formula	space group	theory	remark	result
CaPt5Sb	R-3, no. 148	r2SCAN	-	Ca 3d projected DOS at the Fermi level (states/eV per Ca atom) 0.16; Pt 5d projected DOS at the Fermi level (states/eV per Pt atom) 0.79; Sb 5s projected DOS at the Fermi level (states/eV per Sb atom) 0.061; Sb 5p projected DOS at the Fermi level (states/eV per Sb atom) 0.39
Ba2RhO5	Pnma	r2SCAN	-	energy above the convex hull 13 meV atom⁻¹; E_coh per atom 4.90 eV/atom; density 6.36 g/cm³
Ho2NBrCl2	C2/m	r2SCAN+rVV10 shifted to the HSE06 gap	4f levels left out	direct optical absorption onset E_onset at 1 μm⁻¹ 3.62 eV; calculated onset–gap separation (E_onset − E_gap) 0.77 eV; direct optical absorption onset E_onset at 10 μm⁻¹ 4.45 eV; α_dir(589 nm) 0.00 per μm; limiting efficiency of a 0.5-micrometre-thick solar cell based on the direct absorption spectrum 0.6 %
La2Cu4GaGe3	P-4m2	r2SCAN	-	Ge 4p orbital occupancy per atom 3.2; occupied Ge 4p band centre relative to EF -2.90 eV